DFT results

[HISS] AuIn3Sr2 (Cm): computed Eg = 0.00 eV
[PET-OMat-S (machine-learned potential)] O3Re (P6_322): relative energy E_rel (reference: Pm-3m structure) = 102.4 meV/atom